1. InAlO3 [I4/mcm]: GW (G0W0@PBE) computed Eg 1.87 eV
2. B1 indium(II) selenide: LDA average volume per atom 24.2 Å³ per atom
3. Ru3Pt [P-6m2], -1.5% biaxial strain parallel to (0001): LDA average volume per atom 13.3 Å³ per atom
4. MgCu4O5 [R-3m]: MACE-MPA-0 (machine-learned potential) average volume per atom 9.6 Å³ per atom